Calculated properties

* SrNi2(PO4)2 [P-1]: r2SCAN+U Sr rms displacement from equilibrium along a, ⟨u_a²⟩^(1/2), at 298 K 0.101 Å, RMS atomic displacement (Sr, b axis, 298 K) 0.087 Å, root-mean-square displacement of strontium along the c axis at 298 K 0.082 Å, Ni rms displacement from equilibrium along a, ⟨u_a²⟩^(1/2), at 298 K 0.071 Å, RMS atomic displacement (Ni, b axis, 298 K) 0.097 Å, root-mean-square displacement of nickel along the c axis at 298 K 0.084 Å
* lanthanum silver sulfide La₂AgS₄ [P2₁/c]: r2SCAN meta-GGA Ag rms displacement from equilibrium along a, ⟨u_a²⟩^(1/2), at 298 K 0.161 Å, RMS atomic displacement (Ag, b axis, 298 K) 0.178 Å, root-mean-square displacement of silver along the c axis at 298 K 0.132 Å, La rms displacement from equilibrium along a, ⟨u_a²⟩^(1/2), at 298 K 0.101 Å, RMS atomic displacement (La, b axis, 298 K) 0.090 Å, root-mean-square displacement of lanthanum along the c axis at 298 K 0.100 Å
* copper(II) hydrogen phosphate [R3̄]: r2SCAN meta-GGA root-mean-square displacement of copper along the c axis at 298 K 0.084 Å, √⟨u_⊥c²⟩ of Cu at 298 K 0.089 Å, root-mean-square displacement of hydrogen along the c axis at 298 K 0.179 Å, √⟨u_⊥c²⟩ of H at 298 K 0.160 Å, root-mean-square displacement of phosphorus along the c axis at 298 K 0.079 Å, √⟨u_⊥c²⟩ of P at 298 K 0.078 Å
* NiCu3 [Cmmm]: r2SCAN meta-GGA Ni rms displacement from equilibrium along a, ⟨u_a²⟩^(1/2), at 298 K 0.072 Å, RMS atomic displacement (Ni, b axis, 298 K) 0.072 Å, root-mean-square displacement of nickel along the c axis at 298 K 0.074 Å, Cu rms displacement from equilibrium along a, ⟨u_a²⟩^(1/2), at 298 K 0.074 Å, RMS atomic displacement (Cu, b axis, 298 K) 0.074 Å, root-mean-square displacement of copper along the c axis at 298 K 0.074 Å